Calculated properties

a free-standing (001) film of 6 cation layers cut from polar orthorhombic (Pca21) HfO2, polar axis c, 1×2 cell, with 2 × (OH⁻ added on the positive face and H⁺ added on the negative face), doped with 1 Al for Hf and 1 interstitial H per 52 Å² cell, dopants in the outermost cation layer at the polarization's negative face; r2SCAN+rVV10 (remark: not checked against measurements); mean effective coordination number of Al: 4.7; mean bond length of Al: 1.864 Å; mean Bader charge of Al: 2.50 e; shortest distance from Al to H: 3.19 Å; mean change in the bond vectors far from the dopants: 0.01 Å
a free-standing (001) film of 6 cation layers cut from polar orthorhombic (Pca21) ZrO2, polar axis c, 1×2 cell, with 2 × (OH⁻ added on the positive face and H⁺ added on the negative face), doped with 1 Al for Zr and 1 interstitial H per 53 Å² cell, dopants in the outermost cation layer at the polarization's negative face; r2SCAN+rVV10 (remark: not checked against measurements); mean effective coordination number of Al: 4.5; mean bond length of Al: 1.848 Å; mean Bader charge of Al: 2.50 e; shortest distance from Al to H: 2.90 Å; mean change in the bond vectors far from the dopants: 0.01 Å